DFT results

At the PBEsol level, randomly distributed C interstitials in Ir [#225] (N_defects/N_sites = 2.9/100) shows a N(E_F) of 0.91 states/(eV atom).
According to r2SCAN on PBEsol geometries, atomic site-swapping disorder in nickel silicide (NiSi2) [#225] (chemical long-range order 0.89 on a scale from 0 for random to 1 for ordered) has a N(E_F) of 0.24 states/(eV atom) and an E − E_perfect per atom of 0.056 eV/atom.
According to RPBE on rescaled r2SCAN geometries, a freestanding 1.82 nm thick membrane with (110) surface orientation, made of tungsten silicide (WSi2) [#139] (8-atomic-layer-thick film) has a N(E_F) of 0.444 states/(eV atom).
According to r2SCAN on PBEsol geometries, amorphous TiSi (melt-quenched) (remark: a learned potential made the glass) has a DOS at the Fermi level of 0.58 states/(eV atom) and an energy above the Pnma crystal of 0.287 eV/atom.
At the PBEsol level, randomly placed interstitial O atoms in VSi2 [P6222] (3.2 per 100 lattice sites) (remark: the interstitials may not be on their most stable site) shows a N(E_F) of 0.57 states/(eV atom).
According to PBEsol, atomic site-swapping disorder in titanium silicide (TiSi2) [#70] (chemical long-range order 0.89 on a scale from 0 for random to 1 for ordered) has a N(E_F) of 0.44 states/(eV atom) and an E − E_perfect per atom of 0.109 eV/atom.